Simulation summary

When FeNi5Rh2 (I4/mmm) is calculated with r²SCAN, the calculated bandgap is 0.0 eV.